SiH3SiHSiH3_ads → SiH3SiH_ads + SiH3_ads step on the Ru/Si-terminated surface of CsCl-type RuSi(110) / optB88-vdW//rev-vdW-DF2 (remark: the same calculation in rev-vdW-DF2 missed its lab check; a bond is so stretched that an adsorbate may be little more than its pieces; the surface itself rearranges; only an estimate, as no saddle converged) / forward activation barrier from the adsorbed reactant: 0.41 eV
Si(110):H (1 H per top Si), etch step (*Si)SiF3 + HF(g) + HF(g) → *SiH + HF(g) + SiF4(g) (HF breaking the last Si-Si back bond, with a second HF as the proton's relay; once the site has reacted with 2 HF), 1.25 nm² supercell / r2SCAN+rVV10 (remark: may include the relief of strain in an etched pit) / r(Si–H) (newly formed bond, product): 1.49 Å
gas-phase dissociative ionization e⁻ + InH3(PMe3) → InH2(PMe3)⁺ + H + 2 e⁻ / ωB97M-V//ωB97X-D3(BJ) (remark: not checked against measurements) / 0 K thermochemical limit for the reaction: 8.38 eV
extra Ru atom in PSG with P:Si = 1:8, ensemble mean over amorphous models, lowest-energy site in each / r2SCAN+rVV10 on r2SCAN geometries (remark: not checked against measurements; the glass is a bond-switching model; inside a band) / (2+/3+) defect level above the top of the valence band: -0.23 eV
amorphous HfO2 with 6.7 F per nm², reaction Hf(CH3)2* + F* + CH4(g) → Hf(CH3)3* + HF(g) at a top Hf atom (originally bonded to 5 F and 1 O), 1.19 nm² cell / rev-vdW-DF2//r2SCAN+rVV10 (remark: not checked against measurements; a state may be metastable; one patch of a glass that a learned potential made; the surface is metastable, as it has a lower form) / reaction energy of the ligand's uptake: 2.65 eV
the reaction SiCl2N(CH3)2* → SiClN(CH3)2* + Cl* on Si-terminated Mo3Si(110) / rev-vdW-DF2 (remark: this method missed its lab check) / forward activation barrier from the adsorbed reactant: 0.40 eV
reaction of AlBr* with H* forming Al* and HBr* on Al/Sc-terminated Al3Sc(111) / rev-vdW-DF2 (remark: this method puts whole depositions too far uphill) / surface reaction energy ΔE, each adsorbate in its own cell: 1.73 eV
surface reaction Ru(CH3)_ads → Ru(CH2)_ads + H_ads on single-crystal Ru(0001) / harmonic transition-state theory on rev-vdW-DF2 (remark: this method missed its lab check on barriers) / log10 of the forward rate coefficient in s⁻¹ at 200 °C: 7.2 / log10 of the forward rate coefficient in s⁻¹ at 300 °C: 8.0 / log10 of the forward rate coefficient in s⁻¹ at 400 °C: 8.5 / log10(k_rev/s⁻¹) at 300 °C, per site at unit coverages: 7.9